Calculated properties

ordered InAs0.25P0.75 (#215), Te-for-P substitution, atomically ordered alloy by DD-RSH-CAM + a hydrogenic model with r²SCAN's band mass (remark: this method missed its lab check) => (+/0) CTL above the VBM 1.18 eV, (+/0) CTL below the CBM 0.00 eV
molybdenite (MoS2) (#194), C-for-S substitution, 2H polytype, at the measured lattice, charge -1, C3v symmetry, local vibrational mode: the 2nd highest of 2, mainly a stretch of Mo-C, degenerate by r2SCAN => change in harmonic wavenumber when the defect's carbon-12 atom is replaced by carbon-13 -21.2 1/cm
rutile GeO2 (P42/mnm), Fe on Ge's site, charge -1, spin 5/2, about D2h symmetry, nucleus: Fe with 6 O at 1.96 to 1.99 Å, part of the defect and with the most spin by HSE06 (remark: transition-metal guests' couplings missed their lab check; the orbital term is left out, and may be large) => ⁵⁷Fe isotropic HFC constant -20.7 MHz, ⁵⁷Fe dipolar hyperfine parameter A_dip (A∥ = A_iso + 2A_dip) -0.05 MHz
Ce_Sn-doped Zn2SnO4 (P4122) at 12.5% site fraction, 1.5×10²¹ Ce/cm³, neutral dopants in a periodic supercell, undoped r2SCAN lattice parameters, without SOC by TASK on r²SCAN geometries (remark: not checked against measurements) => calculated mean energy of the lowest Ce f level in the gap (above the valence band edge) 2.43 eV, calculated bottom of the lowest Ce f level in the gap (above the valence band edge) 2.43 eV, calculated top of the lowest Ce f level in the gap (above the valence band edge) 2.43 eV, filling of the lowest Ce f level in the gap 0.0 %, share on Ce of the lowest Ce f level in the gap 99 %
bare MgO film surface, (100) orientation, reaction Si2Cl6 → SiCl3* + SiCl3* (dissociative adsorption; SiCl3 = trichlorosilyl), in-plane supercell area 1.41 nm² by r²SCAN+rVV10 => interatomic distance of the newly created Si-O bond in the reaction product 1.62 Å, interatomic distance of the newly created Si-Mg bond in the reaction product 2.82 Å
hydrolysis of the Ge–Si bond in the SiGe cluster model Ge(SiH3)(OH)2-SiH3 by H2O in aqueous solution, neat H₂O, 2 added explicit H₂O, direct route other than the lowest-lying one located, no intermediate adduct by r²SCAN-D4/SMD//B3LYP-D4 (remark: this method missed its lab check; ωB97M-V's barriers for Ge and SiGe are far above those from measured etch rates) => effective activation Gibbs energy at 25 °C (maximum rise above the lowest preceding minimum, reactants included) 151.5 kJ mol⁻¹
clean C54 TiSi2(001) surface, surface Ti atom (bonded to 7 Si, and to F of the adsorbate; level with the adsorbate-free surface's top heavy atom) beside reacted SF4 (split into S (on Si and Ti), 3 × F (on Ti) and F (on Si and Ti)), surface coverage 0.64 nm⁻² by RPBE ΔSCF on r²SCAN+rVV10 geometries (remark: its lab check passed, but had no case like this; the thin slab distorts; the surface is metastable, as it has a lower form; other products may be lower) => Ti 2p3/2 chemical shift referenced to the substrate's own Ti 2p3/2 line 0.49 eV
the reaction CH2CH2N(CH2)CH2* → CH2CHN(CH2)CH2* + H* on Al-terminated Ni2Al3(10-11) by r²SCAN+rVV10//rev-vdW-DF2 (remark: the same calculation in rev-vdW-DF2 missed its lab check) => activation energy (Ea) relative to the adsorbed reactant state 1.04 eV
ordered AlSb0.125As0.875 (#216), Pb-for-Al substitution, site 16e of an ordered alloy, 4 As neighbours, ⟨d⟩ = 2.48 Å by r²SCAN with HSE06 band edges (remark: this method missed its lab check on levels) => zero-phonon line for hole capture in charge state 0 1.15 eV, relaxation energy for hole capture in charge state 0 0.16 eV, mean phonon energy Eph for capture of a hole by the 0 charge state 31 meV, Huang–Rhys factor (lower bound) for hole capture in the 0 charge state 5.3, classical barrier height Eb for nonradiative h⁺ capture at q = 0 1.49 eV, PL band width W(300 K) for hole capture by the 0 state 0.23 eV
WO3 (#14), Ru interstitial by HSE06 (remark: a lower state may be missing; a less sure level; this method missed its lab check on levels) => ZPL position for electron capture by a center of charge +5 1.76 eV, relaxation energy for electron capture in charge state +5 0.72 eV, ⟨ħω⟩ (e⁻ capture, initial q = +5) 70 meV, lower bound on the HR factor for electron capture at charge +5 10.3, classical electron capture barrier for charge state +5 0.38 eV, emission maximum assuming radiative electron capture by a center of charge +5 1.04 eV
bare amorphous Al2O3, ligand transfer O* + Hacnac → O-H* + acnac* (acnac = 4-iminopent-2-en-2-olate), which hands acnac to a top Al atom (originally bonded to 3 O), 1.11 nm² cell by rev-vdW-DF2//r²SCAN+rVV10 (remark: not checked against measurements; one patch of a glass that a learned potential made) => barrier height measured from the adsorbed state 0.20 eV, transition-state energy relative to the separated reactants -1.75 eV, reverse activation energy 0.49 eV, effective barrier, defined as the largest rise from any state to a later state 0.20 eV
hydroxylated β-Ga2O3(010) (5.8 terminal OH/nm², 5.8 bridging OH/nm²), C atom (in C2H5O; bonded to 3 H and C) of the adsorbed product of the step OH* + EtOH → OEt* + H2O, surface coverage 0.73 nm⁻² by HSE06 ΔSCF on r²SCAN+rVV10 geometries (remark: not checked against measurements; the product may have lower forms) => core-level shift of C 1s with respect to the C bonded to 3 H and C in gaseous ethanol -1.05 eV
grain boundary diffusion of Zn along the Σ5 (210)[001] symmetric tilt grain boundary in fcc Ir by RPBE (remark: the same calculation in r2SCAN missed its lab check) => total activation energy for diffusion along [001] 2.36 eV, total activation energy for diffusion along [1-20] 2.72 eV, activation energy in the easiest direction minus the bulk value -1.52 eV, activation energy in the easiest direction minus the bulk value, plus the segregation energy -1.83 eV
gas-phase dissociative ionization e⁻ + Hf(NMe2)3(O2CH) → Hf(NMe2)2(O2CH)⁺ + NMe2 + 2 e⁻ by PBE0-D3(BJ)//ωB97X-D3(BJ) (remark: not checked against measurements) => 0 K thermochemical limit for the reaction 9.10 eV
tetragonal PbTiO3(001) thin film (space group P4mm) with chromium (001) top and bottom electrodes shorted together, 16 cation planes thick, ending in TiO2 below and PbO above, bcc Cr strained to fit the film, abrupt single-domain model by PBEsol on r²SCAN+rVV10 geometries (remark: not checked against measurements; carriers spilled into the film in r2SCAN+rVV10, so barriers and fields reflect a pinned band edge, not the interface; sensitive to the k-mesh) => shift in the average of the top and bottom electron barriers on switching the polarization from down to up 0.21 eV
slab model of the tetragonal Hf0.5Zr0.5O2 (101) surface (P42/nmc, free-standing, 5 cation layers), indices on the 3.6×3.6×5.2 Å cell, Hf/Zr in alternate planes, per face and 45 Å² cell 1 × (3 O swapped for 2 N) by r²SCAN+rVV10 (remark: not checked against measurements; it may have no barrier to the lower form; only metastable; the k-mesh can miss a band edge) => electron affinity (E_vac − bulk EC), higher-E_vac face 2.63 eV, Eea relative to the bulk conduction-band edge (face with the lower vacuum energy) 2.28 eV
an O vacancy in amorphous In-Al oxide (In:Al = 2:1), mean over sites by HSE06 (relaxed in HSE06) (remark: a learned potential made the glass; not checked against measurements) => lowest single-hop vacancy migration barrier, charge +2 0.59 eV
(0001) surface of LaF3, ligand transfer F* + NbCl5 → Cl* + NbFCl4, which hands Cl to a top La atom (originally bonded to 9 F), 1.33 nm² slab cell by r²SCAN+rVV10 (remark: this method missed its lab check on barriers; a higher saddle may lie on the way; a lower path may exist; a more strongly bound state lies off this path) => overall energy barrier, desorption included (largest energy rise from any state to any later state) 1.37 eV
surface-hydroxylated m-HfO2(-111) (2.3 OH_t and 2.3 OH_br per nm²), surface Hf atom (bonded to 6 O, and to Cl of the adsorbate; 1.8 Å below the adsorbate-free surface's top heavy atom) beside intact adsorbed SiMe2Cl2, surface coverage 0.76 nm⁻² by HSE06 ΔSCF on r²SCAN+rVV10 geometries (remark: its lab check passed, but had no case like this; partly dissociated, with a bond stretched by over 18%; its calibration, in a metal, may not carry over; at best metastable, as a reacted form is lower; less sure for a transition metal in a compound) => Hf 4f7/2 BE (vs. E_vac of the adsorbate-free surface, one-point calibration to experiment) 21.40 eV
bare Ru(0001), band of the umbrella of CH3 bonded to C (4 modes per cell) at the reacting site after the step SiH3(NiPr2) → SiH3* + NiPr2*, 1.0 nm² cell by PBEsol (remark: not checked against measurements; the product may have lower forms) => IIR per cell (E ⊥ surface) 10 km/mol
MoSi2 (#180), C40 phase, under uniaxial tensile stress along [0001] by r2SCAN (remark: treated as a metal, though r2SCAN gives it a small gap) => lowest phonon frequency at 10% tensile strain (small-supercell wavevectors, translational modes excluded, negative if imaginary) 3.77 THz, lowest phonon frequency at 12.5% tensile strain (small-supercell wavevectors, translational modes excluded, negative if imaginary) 2.79 THz
TiB2 (#191), vacancy-assisted vanadium migration, Ti sublattice, paired with V_Ti, rich limits at the elemental references or the onset of spontaneous vacancy formation, other compounds not considered by RPBE on r²SCAN geometries (remark: the same calculation in r2SCAN missed its lab check; may not be converged with the cell's size; diffusion in real samples may be far faster) => diffusion activation energy at the equilibrium vacancy concentration under Ti-rich conditions 10.55 eV, diffusion activation energy at the equilibrium vacancy concentration under B-rich conditions 7.45 eV
the reaction Hf(NH2)(HF)F* → Hf(NH2)F* + HF* on Hf/N-terminated HfN(100) by r²SCAN+rVV10//rev-vdW-DF2 (remark: the same calculation in rev-vdW-DF2 missed its lab check; freeing the products takes more than this barrier; a reactant or product has no intact minimum) => activation energy (Ea) relative to the adsorbed reactant state 0.33 eV
thermal ALD of Ti5Si3 on Si/Ti-terminated Ti5Si3(0001) from Ti(CH3)2Cp2, then SiH3Cl, doses: 10 Pa for 2 s then 100 Pa for 10 s, with 5 s purges by a mean-field microkinetic model on optB88-vdW//rev-vdW-DF2 (worse than guessing on published processes) (remark: this model missed its lab check; the model has no sink for the precursor's carbon, so any that stays limits growth; no growth of Ti5Si3, with solid SiC favoured; that may be false, as this functional puts deposition too far uphill) => net Si deposition per ALD cycle at 300 °C 0.00 atoms/nm², net Ti deposition per ALD cycle at 300 °C 0.00 atoms/nm², net Si deposition per ALD cycle at 400 °C 0.00 atoms/nm², net Ti deposition per ALD cycle at 400 °C 0.00 atoms/nm²